Simulation summary

At the GGA-PBE level, InCuNiSn in Pmm2 shows a volume per atom of 18.3 Å³/atom.
At the PBE0 level, CsRbMnCl$_{4}$ in I4mm (spins alternating (110) planes) shows a max. atomic spin moment m$_{s}$ of 4.561 μB.
According to PW91, Pt$_{6}$Au$_{5}$Zn in P$\bar{6}$m2 (-0.8% biaxial strain in the (10-10) plane) has a density of states within about 0.4 eV of the Fermi energy of 0.512 states/eV per atom.
At the GGA-PBE level, Y2Sc2InN5 in I4mm (+1% biaxial strain in the (001) plane) shows an E$_{strain}$ of 2.575 meV atom⁻¹ and an average of the two in-plane principal stresses (tension taken as positive) of 3.050 GPa.